Computed values

With PBE, we obtain for a slab model of the (110) surface of CsI (about 11 Å thick) an a-axis lattice constant of 5.558 Å, a unit-cell parameter b of 7.860 Å, an avg. NN distance rNN of 3.803 Å and a thickness between the outermost atoms of 8.216 Å. With HSE06, we obtain for a neutral Ge vacancy (site 1 of 2) in Ge (P43212) (24-atom cell) a calculated gap between the highest occupied and lowest unoccupied levels of 0.000 eV. Calculations on the (100) surface of CoPtGe2 (Pmn21) (3.6 Å film) with r²SCAN+rVV10 (remark: doubtful: it includes the strain energy of another functional's geometry) yield a surface energy σ of 1.46 J/m2. With PBE, we obtain for a neutral O vacancy (next to 1 Si) in Zr2GeSiO8 (I-4) (24-atom cell) a calculated largest energy gap near the Fermi level of 1.956 eV and a calculated gap between the highest occupied and lowest unoccupied levels of 1.956 eV.